PbCoOsO<sub>6</sub> (P312, No. 149) | hybrid DFT (HSE06) | calculated smallest direct band-gap energy E<sub>g</sub>,dir 0.88 eV
BiCo<sub>3</sub>O<sub>8</sub> (P2<sub>1</sub>, No. 4) | hybrid DFT (HSE06) | calculated smallest direct band-gap energy E<sub>g</sub>,dir 2.09 eV | calculated energy gap including spin-orbit interaction 2.02 eV